PBEsol gives the band of the wag of OH2 bonded to Mg (mixed with the rock of OH2 bonded to Mg; skeletal bend at Si bonded to four O; one mode per cell) at the reacting site before the step Mg-O-H* + HfCl4 → Mg-O-HfCl3* + HCl (earlier: MgCp2 binds at O-H and loses Cp as CpH, then H2O replaces the grafted group's Cp with OH, releasing CpH) on α-cristobalite SiO2(101) with 4.9 single silanols per nm² (1.6 nm² cell) (remark: not checked against measurements; other bonds also changed, which the equation doesn't show) an IR intensity per cell with the field normal to the surface of 89 km/mol.